First-principles data

PBE0-D3(BJ)/SMD//B3LYP-D4 run on aqueous-phase Si–N bond cleavage of Si(SiH3)3–NHSiH3 (Si-rich nitride cluster) by H3PO4, explicit solvation by 3 extra waters, 1 molar etchant, direct channel, not via an adduct (remark: this method missed its lab check; rough, as its top isn't a saddle; ωB97M-V's Si-N barriers are far below those from measured etch rates) finished: ΔG‡ at 25 °C (maximum rise in G from the reactants or any prior minimum) = 62.0 kJ mol⁻¹, log₁₀(k_TST/s⁻¹) per bond (25 °C, [etchant] = 1 M) = 1.9
HISS run on Ga DB (Sb_2O back-bonded) near Al2O3/GaSb(001) with Ga termination, 0.2 Å into the GaSb from interface 1, the upper cation-terminated (001) face of GaSb against Al2O3, total charge 0, reaction: Ga• + H2O → Ga-OH + H (remark: one path at one site in one model; the released atom ends up bonded, not free; the products have a lower arrangement; not checked against measurements) finished: relative energy of the final state (zero: separated neutral dangling bond and H2O gas molecule) = -0.30 eV
r²SCAN+rVV10 run on glassy AlOF, ligand transfer F* + Zn(CH3)2 → CH3* + ZnF(CH3), which hands CH3 to a top Al atom (originally bonded to 4 F and 2 O), 1.39 nm² surface cell (remark: this method missed its lab check on barriers; a higher saddle may lie on the way; a lower path may exist; one site of one small amorphous model; the barrier may be largely the molecule's release from another site; the starting site has a lower form) finished: E_a from the adsorbed state = 1.16 eV, energy of the transition state relative to the isolated reactants = 0.38 eV, energy barrier of the back reaction from the adsorbed products = 0.98 eV
ωB97M-V//ωB97X-D3(BJ) run on gas-phase protolysis Ti(N(CH3)2)2Cl2 + CH3OH → Ti(N(CH3)2)(CH3O)Cl2 + HN(CH3)2 (remark: this method missed its lab check on activation energies) finished: activation enthalpy ΔH‡ at 298 K for the singlet pathway from isolated reactants = -6.6 kJ mol⁻¹
r²SCAN+rVV10 run on wurtzite-phase Zn0.67Mg0.33O (0001) layer between two grounded C-terminated TaC (111) contacts, 8 cation monolayers, zigzag-chain minority-cation order, rs-TaC epitaxially strained to the film, abrupt interfaces, single-domain state, values for the interface that P points toward (remark: not checked against measurements) finished: areal density of Zn(film)–C(electrode) contacts = 7.3 per nm², length of the shortest contact between zinc in the film and carbon in the electrode = 2.04 angstrom, avg. contact length, film Zn to electrode C = 2.04 angstrom, areal density of Mg(film)–C(electrode) contacts = 3.7 per nm², length of the shortest contact between magnesium in the film and carbon in the electrode = 2.18 angstrom, avg. contact length, film Mg to electrode C = 2.18 angstrom
r²SCAN+rVV10 run on GeO2 glass, reaction Ge-O + HCl → Ge-Cl + H-O of one molecule with one Ge-O bond, a single typical 1.74 Å bond between the attacked Ge (bound to 4 O) and the leaving O (bound to 2 Ge, bond angle 126°) (remark: not checked against measurements; a learned potential made the glass) finished: reactant complex energy with respect to the isolated molecule and the empty glass = -0.21 eV
DD-r²SCAN run on zinc blende cadmium(II) telluride (F-43m), Sb substituting for Cd (SbCd), μ_tot(q = +1) = 0 μB, μ_tot(q = 0) = 1 μB (remark: such values missed their lab check) finished: structural relaxation energy of the q = +1 state from the atomic positions of the q = 0 state = 0.78 eV
r²SCAN+rVV10 run on Ru(0001), with a quarter layer of O in hcp hollows (2×2), band of the up-and-down vibration of H bonded to three Ru (one mode per cell) at the reacting site after the step MeOH → OMe* + H* (MeOH dissociates at a bond to H), cell area 1.0 nm² (remark: such values missed their lab check in r2SCAN+rVV10; the product may have lower forms) finished: harmonic vibrational frequency = 1189 cm^-1, harmonic frequency ω of the deuterated analog (D for H) = 843 cm^-1